DFT results

At the DFT-LDA level, triiron aluminide in Fm-3m, cubic ((111)-plane biaxial strain: +1%) shows a magnetic moment per atom of 1.26 Bohr magnetons per atom. Experimentally, unstrained Fe3Al (Fm-3m) has a saturation moment per atom of 1.3 μB.
At the GFN1-xTB (tight binding) level, ordered AlP0.2As0.8 in R-3m, rhombohedral (+1.2% uniaxial strain parallel to [0001]) shows an energy relative to the unstrained structure of 0.640 meV/atom and an axial stress under uniaxial loading (tensile positive) of 0.746 GPa.